First-principles data

r2SCAN ΔSCF on r2SCAN+rVV10 geometries run on H_fcc/Ru(0001) at θ_H = 1, Si atom (in C9H24NO3Si, which has no bond to the surface; bonded to 3 O and C) of reacted (3-aminopropyl)triethoxysilane (turned into C9H24NO3Si (with H from the slab, with no bond to the surface)), adsorbate coverage of 0.63 per nm² (remark: not checked against measurements; other products may be lower) finished: initial-state part of the Si 2p3/2 shift (relative to Si bonded to 3 O and C in gaseous APTES, after adding the adsorbate-free surface's work function) = 1.91 eV
r2SCAN ΔSCF on r2SCAN+rVV10 geometries run on clean (110)-oriented RuAl surface, Si atom (bonded to N and 3 C; one of 2 alike) of intact adsorbed SiMe3(NHSiMe3), adsorbate coverage of 1.00 per nm² (remark: not checked against measurements; at best metastable, as a reacted form is lower) finished: initial-state part of the Si 2p3/2 shift (relative to Si bonded to N and 3 C in gaseous SiMe3(NHSiMe3), after adding the adsorbate-free surface's work function) = 1.09 eV
r2SCAN ΔSCF on r2SCAN+rVV10 geometries run on bare TiN(100), Si atom (in C4H12NSi; bonded to N and 2 C, and to Ti of the surface) of the adsorbed product of the step SiMe2(NMe2)2 → SiMe2(NMe2)* + NMe2*, coverage 0.86 per nm² (remark: not checked against measurements; the product may have lower forms) finished: initial-state part of the Si 2p3/2 shift (relative to Si bonded to 2 N and 2 C in gaseous SiMe2(NMe2)2, after adding the adsorbate-free surface's work function) = -0.74 eV
r2SCAN ΔSCF on r2SCAN+rVV10 geometries run on bare Si(100), with buckled dimers (p(2×2)), surface Si atom (bonded to 2 Si, and to O of the adsorbate; 0.5 Å below the adsorbate-free surface's top heavy atom) beside reacted N2O (split into N2 (with no bond to the surface) and O (on Si)), coverage 0.85 per nm² (remark: other products may be lower) finished: initial-state Si 2p3/2 chemical shift referenced to the substrate signal = 1.05 eV
r2SCAN ΔSCF on r2SCAN+rVV10 geometries run on clean NiSi(010) slab (Miller indices referred to the Pnma cell with b shortest), Si atom (bonded to O and 3 C) of intact adsorbed SiMe3(OMe), adsorbate coverage of 0.89 per nm² (remark: its lab check passed, but had no case like this; the thin slab distorts; the surface is metastable, as it has a lower form) finished: initial-state Si 2p3/2 chemical shift referenced to the substrate signal = 0.68 eV
r2SCAN ΔSCF on r2SCAN+rVV10 geometries run on uncovered (100) face of Si₀.₅Ge₀.₅, reconstructed into asymmetric dimers with primitive (2×2) periodicity, Si atom (in H2ISi; bonded to 2 H and I, and to Ge of the surface) of reacted SiH2I2 (split into H2ISi (on Ge and Si) and I (on Si)), adsorbate coverage of 0.82 per nm² (remark: not checked against measurements; one random arrangement of the alloy; other products may be lower) finished: ΔE_initial(Si 2p3/2) relative to Si bonded to 2 H and 2 I in SiH₂I₂(g) = 0.02 eV
r2SCAN ΔSCF on r2SCAN+rVV10 geometries run on clean C54-TiSi₂(001) slab, Si atom (bonded to 2 N and 2 C) of intact adsorbed SiMe2(NMe2)2, adsorbate coverage of 0.64 per nm² (remark: its lab check passed, but had no case like this; the thin slab distorts; the surface is metastable, as it has a lower form) finished: initial-state Si 2p3/2 chemical shift referenced to the substrate signal = 1.33 eV